baddeleyite-type HfO2, V_Hf–V_O pair, on the O site with 3 Hf neighbours at a mean 2.08 Å, net spin 0 μB at charge -2 and 1 μB at charge -3, in a metastable form at charge -3
functional: r²SCAN
remark: the host also self-traps holes; from an extrapolated curve; such barriers missed their lab check, and real ones can be far lower
Marcus capture barrier (hole capture at charge -3): 1.88 eV

diamond cubic Si (Fd-3m), Zn on Si's site next to interstitial Cu, net spin 2 μB at charge +1 and 1 μB at charge 0
functional: HISS
remark: the spin is unsure; such barriers missed their lab check, and real ones can be far lower
Marcus capture barrier (electron capture at charge +1): 2.22 eV
Marcus capture barrier (hole capture at charge 0): 0.00 eV

GaN (gallium nitride), O_N–V_Ga pair, net spin 2 μB at charge 0 and 1 μB at charge -1
functional: HSE06
remark: the spin is unsure; the carrier moves to other atoms on the way, and a lower barrier may exist; the carrier changes its orbital on the way; such barriers missed their lab check, and real ones can be far lower
Marcus capture barrier (hole capture at charge -1): 0.38 eV

zinc-blende SiC, Zn_Si center, net spin 3 μB at charge +1 and 2 μB at charge 0
functional: HISS
remark: the carrier changes its orbital on the way; such barriers missed their lab check, and real ones can be far lower
Marcus capture barrier (electron capture at charge +1): 2.00 eV
Marcus capture barrier (hole capture at charge 0): 0.01 eV

β-Si3N4 (P63/m), Si_N–H_i pair, on the N site with 3 Si neighbours at a mean 1.74 Å, net spin 0 μB at charge +2 and 1 μB at charge +1, in a metastable form at charge +2
functional: HISS
remark: one charge is never the lowest (negative U); the pair isn't bound at some charges; such barriers missed their lab check, and real ones can be far lower
Marcus capture barrier (electron capture at charge +2): 1.31 eV
classical capture barrier from the configuration-coordinate curves (hole capture at charge +1): 0.04 eV
Marcus capture barrier (hole capture at charge +1): 0.01 eV

AlN (aluminum nitride), Al_N center, net spin 0 μB at charge +4 and 1 μB at charge +3
functional: HISS
remark: the same atoms are lower as another defect; one charge is never the lowest (negative U); an unsure charge correction; one vibration describes it poorly; such barriers missed their lab check, and real ones can be far lower
Marcus capture barrier (electron capture at charge +4): 0.79 eV
classical capture barrier from the configuration-coordinate curves (hole capture at charge +3): 1.27 eV
Marcus capture barrier (hole capture at charge +3): 0.48 eV

ZnO (zinc oxide), As_O center, net spin 2 μB at charge +1 and 1 μB at charge 0
functional: DD-r²SCAN
remark: the carrier changes its orbital on the way; such barriers missed their lab check, and real ones can be far lower
Marcus capture barrier (electron capture at charge +1): 0.28 eV
Marcus capture barrier (hole capture at charge 0): 0.41 eV

anatase TiO2 (I41/amd), V_Ti center, net spin 1 μB at charge -3 and 0 μB at charge -4
functional: HSE06
remark: one charge is never the lowest (negative U); from an extrapolated curve; such barriers missed their lab check, and real ones can be far lower
Marcus capture barrier (electron capture at charge -3): 0.19 eV